{"compound": "Ca2Pd6Ge3 (calcium palladium germanide)", "space_group": "P-62m, No. 189", "system": "(10-10) facet, 18.9 Å slab", "method": "WC", "average DOS within approximately ±0.2 eV of the Fermi level [states/eV per atom]": 0.462}
{"compound": "MgPd3P (magnesium palladium phosphide)", "space_group": "P2_1/m, No. 11", "system": "(010) facet, 7.8 Å slab", "method": "r²SCAN+rVV10", "specific surface energy [J/m^2]": 1.34}
{"compound": "La3YBi2Sb2 (lanthanum yttrium bismuth antimonide)", "space_group": "Cmmm, No. 65", "method": "LAK", "average DOS within approximately ±0.4 eV of the Fermi level [states/eV per atom]": 0.129}
{"compound": "(10-10)-oriented Eu2PBr surface", "space_group": "R-3m, No. 166", "system": "7.3 Å slab", "method": "HSE06 hybrid DFT", "remark": "doubtful: it includes the strain energy of another functional's geometry", "specific surface energy [J/m^2]": 0.72}
{"compound": "tetragonal Pt3Al", "space_group": "P4/mbm, No. 127", "system": "substitutional Na on the Pt site (site 3 of 3), 8.33% Na-doped", "method": "HSE06 hybrid DFT", "average DOS within approximately ±0.4 eV of the Fermi level [states/eV per atom]": 0.343}
{"compound": "CaMg11Pd intermetallic", "space_group": "C2/m, No. 12", "system": "neutral Pd vacancy, 52-atom supercell, referenced to the pure elements", "method": "SevenNet-l3i5 (machine-learned potential)", "defect formation enthalpy ΔHf [eV]": 2.14}
{"compound": "AlB2-type zirconium diboride", "system": "substitutional Sb on the Zr site, 4.17% Sb-doped", "method": "r2SCAN meta-GGA", "length of lattice vector a [Å]": 3.167, "c [Å]": 3.577, "mean dopant-site bond length (CN = 12) [Å]": 2.612, "relative change in mean atomic volume [%]": 0.672}
{"compound": "CuIrRu8Ni6 intermetallic", "space_group": "C2/m, No. 12", "method": "HSE06 hybrid DFT", "calculated band gap [eV]": 0.00}
{"compound": "Sc2BiS (scandium bismuth sulfide)", "space_group": "R-3m, No. 166", "method": "r²SCAN+rVV10+SOC", "average DOS within approximately ±0.4 eV of the Fermi level [states/eV per atom]": 0.511}
{"compound": "CeH2P2O6", "system": "La substituting for Ce in a sheet, 1 in 4", "method": "PET-OMat-S+D3(BJ) (machine-learned potential)", "ΔE_sub [eV]": 1.00}
{"compound": "wolframite-type indium niobate", "system": "substitutional Sr on the Nb site, substituted fraction x = 1/4", "method": "HSE06 hybrid DFT", "calculated widest DOS gap near the Fermi level EF [eV]": 2.174, "calculated energy of the lowest unoccupied state relative to the highest occupied state [eV]": 1.833, "cell spin magnetic moment [Bohr magnetons]": 3, "largest on-site spin moment [Bohr magnetons]": 0.625}
{"compound": "NbPd2 intermetallic", "space_group": "Immm, No. 71", "system": "substitutional In on the Pd site, substituted fraction x = 1/18", "method": "DFT (PBEsol)", "ΔE_sub [eV]": 0.46}
{"compound": "Y3ScAg2 intermetallic", "space_group": "P4/mmm, No. 123", "method": "mBEEF", "average DOS within approximately ±0.2 eV of the Fermi level [states/eV per atom]": 0.988}
{"compound": "γ-yttrium disilicate", "system": "substitutional B on the Si site, substituted fraction x = 1/8", "method": "r²SCAN+D3(BJ)", "cell spin magnetic moment [Bohr magnetons]": 1, "largest on-site spin moment [Bohr magnetons]": 0.464}
{"compound": "CaP4", "space_group": "P21/c", "method": "r²SCAN+D3(BJ)-ATM", "me* [mₑ]": 0.86}
{"compound": "Ba4ScNb3O12 (barium scandium niobium oxide)", "space_group": "Im-3m, No. 229", "system": "neutral Nb vacancy, 40-atom supercell, referenced to the pure elements", "method": "rMS-RPBEl", "remark": "doubtful: it includes the strain energy of another functional's geometry", "defect formation enthalpy ΔHf [eV]": 5.05}